[DFT (r2SCAN)] vacancy-compensated Si-doped zinc-blende Zn0.67Mg0.33O (Si on 2.08% and vacancies on 2.08% of cation sites), zero stress, one Zn30Mg16SiO48 special quasirandom structure (SQS) (remark: not checked against measurements): a-axis lattice parameter = 4.550 Å
[r²SCAN+rVV10] sphalerite-structure BeO:Mg (41.7 at.% of cations), zero stress, one Be28Mg20O48 special quasirandom structure (SQS) (remark: not checked against measurements): a-axis lattice parameter = 4.110 Å
[hybrid DFT (HSE06)] polar orthorhombic (Pca21) HfO2 with La on 3.12% of the cation sites and V on 3.12% of the cation sites, zero stress, one Hf30LaVO64 special quasirandom structure (SQS) (remark: not checked against measurements): a-axis lattice parameter = 5.293 Å, b lattice parameter = 5.047 Å, cell parameter c = 5.081 Å
[DFT (PBEsol)] layered hexagonal (held flat) AlN with In on 8.33% of the cation sites and Gd on 8.33% of the cation sites, stress-free, one quasi-random Al40In4Gd4N48 cell (remark: not checked against measurements): a-axis lattice parameter = 3.395 Å, cell parameter c = 4.350 Å
[DFT (LDA)] flat-constrained layered hexagonal AlN with 4.17% As substitution on the anion sublattice, relaxed lattice, Al48N46As2 simulation cell (remark: not checked against measurements): a-axis lattice parameter = 3.348 Å, cell parameter c = 4.088 Å
[hybrid DFT (HSE06)] polar orthorhombic (Pca21) ZrO2 with Mg on 6.25% of the cation sites and Mo on 6.25% of the cation sites, zero stress, one Zr28Mg2Mo2O64 special quasirandom structure (SQS) (remark: not checked against measurements): a-axis lattice parameter = 5.297 Å, b lattice parameter = 5.036 Å, cell parameter c = 5.077 Å
[DFT (PBEsol)] TiO2:W,N (rutile, 1 W_Ti + 2 N_O in 16 f.u.), lowest-energy ordering among those sampled, stress-free, SG Fmm2, parent rutile axes labelled so that a ≤ b (remark: not checked against measurements): cell length a = 4.609 Å, b-axis lattice constant = 4.609 Å, unit-cell edge length c = 2.951 Å, Vf.u. = 31.35 Å^3, largest absolute difference between a cell angle and 90° = 0.2 deg
[DFT (PBEsol)] rs-ZnO with 8.33% La and 4.17% charge-compensating vacancies on the cation sites, zero stress, one Zn42La4O48 special quasirandom structure (SQS) (remark: not checked against measurements): a-axis lattice parameter = 4.368 Å
[DFT (PBEsol)] 8-formula-unit perovskite SrTiO3 cell containing 1 Bi and 1 Na in place of Sr atoms, most stable configuration found, fully relaxed, P1 symmetry, pseudocubic a ≤ b ≤ c (remark: not checked against measurements; functionals give different space groups): cell length a = 3.874 Å, b-axis lattice constant = 3.883 Å, unit-cell edge length c = 3.921 Å, Vf.u. = 58.98 Å^3, mean interoctahedral B–X–B bond angle = 166.5 deg, largest absolute difference between a cell angle and 90° = 0.1 deg
[r²SCAN+rVV10] AlN with 33.3% cation-site Y doping in the layered-hexagonal (h-BN-type) phase, layers held planar, Al32Y16N48 SQS supercell, one configuration, coherent with wurtzite (0001) at -1% biaxial strain (remark: not checked against measurements): a-axis lattice parameter = 3.312 Å, cell parameter c = 5.037 Å
[DFT (r2SCAN)] cubic zinc-blende AlN with 4.17% of the cations substituted by B and 4.17% by Gd, zero stress, one Al44B2Gd2N48 special quasirandom structure (SQS) (remark: not checked against measurements): a-axis lattice parameter = 4.381 Å
[hybrid DFT (HSE06)] polar orthorhombic (Pca21) Hf0.5Zr0.5O2 with La on 6.25% of the cation sites and W on 3.12% of the cation sites, zero stress, one Zr15Hf14La2WO64 special quasirandom structure (SQS) (remark: not checked against measurements): a-axis lattice parameter = 5.296 Å, b lattice parameter = 5.088 Å, cell parameter c = 5.111 Å
[DFT (PBEsol)] rock salt AlN with P on 4.17% of the anion sites, stress-free, Al48P2N46 cell (remark: not checked against measurements): a-axis lattice parameter = 4.098 Å